Simulation summary

Within r2SCAN+U, LiWP₂O₇ in P2₁ is found to have an effective density of valence states at 300 K of 9.2e+20 per cm³, a distance to the next valence band of its spin of 0.00 eV and a distance to the valence top of the other spin of 2.27 eV.
LaNiPd2Ga4 in R-3m was studied in r2SCAN meta-GGA, where its states at the Fermi level per eV per atom of its element (La 5d) equals 0.85, its states at the Fermi level per eV per atom of its element (La 4f) equals 0.085, its states at the Fermi level per eV per atom of its element (Ni 3d) equals 0.69, its states at the Fermi level per eV per atom of its element (Pd 4d) equals 0.23, its states at the Fermi level per eV per atom of its element (Ga 4s) equals 0.038 and its states at the Fermi level per eV per atom of its element (Ga 4p) equals 0.33.
Cu₂In in Fd3̄m was studied in r2SCAN meta-GGA, where its interband ε2 (0.5 eV) equals 50, its interband ε2 (0.75 eV) equals 22, its interband ε2 (1 eV) equals 32, its interband ε2 (1.25 eV) equals 63, its interband ε2 (1.5 eV) equals 58 and its interband ε2 (2 eV) equals 20.
Within r2SCAN+rVV10, WMo₃Te₂Se₆ in P6̄m2 is found to have a gap slope with pressure of 20.0 meV/GPa, a computed gap slope with log volume of -0.76 eV, a computed least direct gap slope with log volume of -2.02 eV and a hydrostatic bulk modulus of 37.9 GPa.
Within r2SCAN shifted to the HSE06 gap, AgS₂ in Cc is found to have a refractive index at long wavelengths of 2.56, an electronic permittivity of 6.57, a refractive index at 589 nm of 2.79, a birefringence at long wavelengths of 0.293, a birefringence at 589 nm of 0.401 and an onset of direct absorption at 1 per μm of 2.76 eV.
CaLaSe₂ in I4₁/amd was studied in r2SCAN+rVV10, where its plasma frequency equals 3.66 eV, its rms Fermi velocity equals 5.95 ×10⁵ m/s, its resistivity times mean free path equals 22.8 ×10⁻¹⁶ Ω m², its lowest plasma frequency equals 3.06 eV, its highest plasma frequency equals 3.93 eV and its resistivity times mean free path along best axis equals 20.1 ×10⁻¹⁶ Ω m².
ZrMoFe₄ in F4̄3m was studied in r2SCAN meta-GGA, where its bulk modulus equals 160 GPa.
Rb₂NpI₂Cl₄ in I4/mmm was studied in r2SCAN+U, where its computed band gap equals 2.20 eV.
YSc₂AuO in P4/mmm was studied in r2SCAN meta-GGA, where its states at Fermi level with spin-orbit coupling equals 0.69 per eV per atom.
Within r2SCAN meta-GGA, La₃Ni₄Ge₂ in C2/m is found to have a field gradient Vzz (Ge) of -2.04 ×10²¹ V/m², a field gradient's asymmetry (Ge) of 0.51, a quadrupole coupling size (Ge) of 9.65 MHz and a highest NQR line (Ge) of 1.57 MHz.
SmZrF7 in P21 was studied in GW (G0W0 from r2SCAN) (remark: 4f levels left out), where its computed least direct gap equals 11.03 eV, its quasiparticle weight at valence top equals 0.79 and its quasiparticle weight at conduction bottom equals 0.85.
Mn₂Ir₆B in Fm3̄m was studied in r2SCAN meta-GGA, where its absorption of a small sphere in water (400 to 700 nm) equals 12 μm²/μm³ and its absorption of a small sphere in water (700 to 1350 nm) equals 3.9 μm²/μm³.
Hf₃Al₇ in C2/m was studied in r2SCAN meta-GGA, where its permittivity at 633 nm (ε1) equals 3.7 and its permittivity at 633 nm (ε2) equals 25.
CoNb₂Se₄S₂ in C2/m was studied in HSE06 hybrid DFT, where its computed band gap equals 0.00 eV.
Within r2SCAN+rVV10, InPo in R3m is found to have a volume of 38.0 Å³ per atom.
Cu2Co3Mn3O16 in Cm was studied in HSE06 hybrid DFT, where its sizes of the largest moments within atomic spheres (Mn) equals 2.62 μB, its sizes of the largest moments within atomic spheres (Co) equals 0.97 μB and its sizes of the largest moments within atomic spheres (O) equals 0.53 μB.